HSE06 run on AlTi2N MAX phase finished: density of states within about 0.2 eV of the Fermi level = 0.364 states/eV per atom
BEEF-vdW run on ordered ScGa0.5Al1.5 in R-3m finished: density of states within about 0.2 eV of the Fermi level = 0.584 states/eV per atom
HISS+SOC run on GaPtSc in P-62m finished: density of states within about 0.2 eV of the Fermi level = 0.432 states/eV per atom
rVV10 run on Zr3S5Te in P3m1, 1.5 GPa finished: density of states within about 0.2 eV of the Fermi level = 0.241 states/eV per atom